| compound | case | method | remark | formation energy of a hydroxyl with two nearby trapped electrons at the most stable site in charge state -1 [eV] |
|---|---|---|---|---|
| H interstitial in amorphous In-Ga-Zn-O (In:Ga:Zn = 3:2:1) | sample #1 (174 atoms), Fermi level at the CBM, relative to ½H2 | HSE06 (relaxed in HSE06) | a learned potential made the glass; not checked against measurements; includes a lasting rearrangement of the glass | -0.11 |
| H_i in a-Ga-Zn-O (Ga:Zn = 1:2) | sample #3 (156 atoms), Fermi level at the CBM, relative to ½H2 | DFT (r2SCAN) | a learned potential made the glass; not checked against measurements; includes a lasting rearrangement of the glass | 0.46 |